Calculated properties

MgTcC2 in R-3m; revTPSS; net magnetic moment μ: 0.00 μB/atom
In3AlS6 in I41/amd; r²SCAN; crystallographic density Dx: 4.15 g/cm³; atomization energy per atom: 3.72 eV atom⁻¹
Ba4Ca2Si6O12(CN2)3N2 in P-1; PBE0; calculated band gap Eg: 5.67 eV
(310)-oriented ScNb₄C₄H surface in I4/m; r²SCAN; surface energy γ: 1.78 J m-2
Nb₂CAs MAX phase, spin-orbit: if heavy; r²SCAN; phonon-limited resistivity at room temperature along the most conductive direction (r2SCAN, with any spin-orbit correction): 14.84 μΩ-cm; maximum-to-minimum directional resistivity ratio from r2SCAN with any spin-orbit coupling correction: 1.37; ρph(77 K) from Ziman's formula (r2SCAN, with any SOC correction): 1.84 μΩ-cm; temperature coefficient of the phonon-limited resistivity at room temperature (r2SCAN, with any spin-orbit correction): 0.411 % per K; r2SCAN Drude scattering time τ of electrons at room temperature, including any SOC correction: 10.3 fs; ħω_p (r2SCAN, incl. any SOC correction): 5.13 eV
HfTiO₄ in I4̄m2, gap: G0W0; G0W0@r2SCAN; calculated smallest direct gap from G₀W₀, neglecting the electron–hole interaction: 4.33 eV
Ag2Mo3Te6 in P-31m; r2SCAN+rVV10; calculated band gap Eg: 0.00 eV
CuSbTe₂ in P3m1; r2SCAN+rVV10; r2SCAN-BTE κl ∥ a at room temperature: 1.54 W/(m·K); κph(300 K) parallel to b from the Peierls–Boltzmann equation at the r²SCAN level: 1.54 W/(m·K); phonon thermal conductivity along the c axis at room temperature from r2SCAN Boltzmann transport calculations: 1.03 W/(m·K); κ-weighted median phonon MFP (r2SCAN, BTE, 300 K): 17.8 nm; average lattice thermal conductivity κL at room temperature without isotope scattering (Boltzmann transport equation, r2SCAN): 1.37 W/(m·K); four-phonon contribution to the total scattering rate of heat-carrying phonons at room temperature (BTE, r2SCAN): 11.6 % [experiment: CuSbTe2 (phase not stated): thermal conductivity 1.34 W/(m K)]
4H-ZnS; HSE; calculated minimum vertical gap between the valence and conduction bands: 3.32 eV; crystallographic density Dx: 4.05 g/cm³; energy relative to the most stable decomposition products: -603 meV/atom [experiment: band gap 3.85 eV (4H); ZnS (phase not stated): density 4.06 g/cm³ (298 K)]
KV₃O₆(SeO₃)₂ in Cm; r²SCAN; crystallographic density Dx: 3.17 g/cm³; atomization energy per atom: 4.88 eV atom⁻¹
KNiF₅ in Pna2₁, temperature: 300; Boltzmann equation in the hybrid HSE06 (remark: relaxed again to a c axis 6% longer than its try's); mean frequency-normalised phonon linewidth at room temperature from HSE06 Boltzmann transport: 31.20 %
(132)-oriented Li₂In₃Ge₃ surface in Imm2; r²SCAN; surface energy γ: 0.72 J m-2